Calculated properties

1. amorphous In-Zn oxide (In:Zn = 2:1), 24 Zn atoms, defect-free, quenched sample 5: HSE06 on r2SCAN geometries (remark: such values missed their lab check; a learned potential made the glass) mean absolute ⁶⁷Zn quadrupolar coupling constant C_Q over all sites 22.1 MHz, mean absolute ⁶⁷Zn C_Q of the 17 ZnO4 sites 23.3 MHz, mean absolute ⁶⁷Zn C_Q of the 7 ZnO5 sites 19.4 MHz
2. amorphous In-Ga-Zn oxide (In:Ga:Zn = 5:1:3), defect-free: LAK on r2SCAN geometries (remark: such values missed their lab check; a learned potential made the glass) mean size of the quadrupole coupling C_Q of ⁶⁷Zn, highest of 6 quenched samples 22.3 MHz, 1σ spread in mean magnitude of C_Q for ⁶⁷Zn between 6 independently quenched samples 1.0 MHz, average magnitude of the ⁷¹Ga quadrupole coupling constant C_Q, mean of 6 quenched samples 14.9 MHz, mean size of the quadrupole coupling C_Q of ⁷¹Ga, lowest of 6 quenched samples 11.2 MHz, gallium-71 mean absolute C_Q (max of 6 quenched samples) 17.7 MHz, 1σ scatter of the mean absolute C_Q = e²qQ/h of ⁷¹Ga over 6 quenched samples 2.3 MHz
3. amorphous mixed oxide of indium, gallium and zinc in the atomic proportions 1:2:1, 18 Zn atoms, defect-free, quenched sample 5: HSE06 on r2SCAN geometries (remark: such values missed their lab check; a learned potential made the glass) mean absolute ⁶⁷Zn quadrupolar coupling constant C_Q over all sites 18.4 MHz, mean absolute ⁶⁷Zn C_Q of the 13 ZnO4 sites 19.3 MHz, mean absolute ⁶⁷Zn C_Q of the 5 ZnO5 sites 15.8 MHz